When Al6Zn2Pt [Immm, no. 71] is calculated with r²SCAN, the unscreened intraband plasma energy is 6.11 eV, the minimum Drude plasma frequency over polarization directions is 5.49 eV, the lowest plasmon frequency is 15.86 eV, the opaque-surface solar absorptance α_sol is 38 %, the visible light transmittance of a 10 nm film is 23 % and the hyperbolic window width is 0.00 eV.